formula; symmetry; theory; cell volume per atom [Å³/atom]
ordered PdIn0.5Ga0.5; P6_3/mmc, #194; r²SCAN; 17
LaYSbAs; R3m, #160; r2SCAN+rVV10; 29